orthorhombic HgPb₃SeTe₃ (space group #38)
functional: BLYP
remark: doubtful: it relaxed to a cell whose proportions differ from the given one's by over 8%
electron effective mass m*: 0.18 m_0

monoclinic Zn₂CdRbCsO₄ (space group #8)
functional: DFT-PBEsol
electron effective mass m*: 0.31 m_0